Compound	System	Method	Remark	Shortest O–Rh bond length between adsorbate and surface [angstrom]	Internal O-H bond length of the adsorbate [angstrom]
OH adsorbed on the Rh(211) surface with 1.7 preadsorbed Cp ligands per nm²	periodic surface cell of 1.78 square nanometres	rev-vdW-DF2	the search may have missed a lower arrangement of the layer	2.08	0.98